Simulation summary

a-InGaO (In:Ga = 2:1), O atom (bonded to 3 In and 1 Ga; 2.94 Å from the defect) at an O vacancy holding one H (charge -1; as H on metal; the missing O was bonded to 3 In and 1 Ga; nearest metals In at 1.7 Å, Ga at 2.2 Å, In at 2.2 Å, Ga at 2.5 Å and Ga at 3.5 Å); LAK on r²SCAN geometries (remark: such values missed their lab check; a learned potential made the glass; metals trap two of the electrons, and in HSE06 such forms are almost never as stable as charge +1); oxygen-17 quadrupolar coupling C_Q 2.75 MHz
decomposition of surface-bound HCN to surface-bound CH and nitrogen adatom on Ni(111); harmonic transition-state theory on r²SCAN+rVV10//rev-vdW-DF2 (remark: the same calculation in rev-vdW-DF2 missed its lab check on barriers); base-10 logarithm of the forward reaction rate constant in s⁻¹ at 200 °C -2.1; base-10 logarithm of the forward reaction rate constant in s⁻¹ at 300 °C 0.5; base-10 logarithm of the forward reaction rate constant in s⁻¹ at 400 °C 2.4; log10 of the backward rate constant in site⁻¹ s⁻¹ at 300 °C and unit coverages 3.4; common logarithm of the reaction probability per molecule striking the surface from the gas at 300 °C -0.2